Task: estimate the r2SCAN result for AuPd₃V₂ in No. 8.
Answer: compression modulus 164 GPa

Task: estimate the r2SCAN result for CrNb14N15 in P-62m.
Answer: compression modulus 296 GPa

Q: What does r2SCAN+U+rVV10 give for Cl₁₄Fe₃K₄Li in No. 12?
A: The compression modulus is 27 GPa.

Task: estimate the r2SCAN+rVV10 result for CdHg₄Pd₄Te in No. 115.
Answer: compression modulus 100 GPa